Simulation summary

[DFT (r2SCAN)] C interstitial in an a-HfO2/a-SiO2 stack sandwiched between TiN(001) electrodes, with an excess of 1.7 O atoms per nm², in the electrode's outer plane at interface 1 (with the amorphous HfO2), 8.6×10¹³ per cm² (remark: one site in one model): length of the C atom's shortest bond, to N = 1.380 Å, Bader charge of the C atom = -0.85 e